First-principles data

With LDA, we obtain for As substituting for Se (3-fold site) in KCuZrSe3 (Cmcm) (1 in 18) (remark: doubtful: it includes the strain energy of another functional's geometry) a substitutional energy of 1.7 eV.
With rVV10, we obtain for an iodine-for-selenium substitution (next to 3 Hf) in Hf2ZrS4Se2 (#156) (1/8 substitution) a substitutional energy of 0.3 eV.
With PET-OMAD-S+D3(BJ) (machine-learned potential), we obtain for a phosphorus-for-sulfur substitution (site 1 of 3) in MoSTe (#156) (1/12 substitution) a substitutional energy of 1.2 eV.
With PET-MAD-S 1.6 (machine-learned potential), we obtain for an arsenic-for-selenium substitution (site 4 of 4) in 4Ha-NbSe2 (1/24 substitution) (remark: doubtful: it includes the strain energy of another functional's geometry) a substitutional energy of 1.4 eV.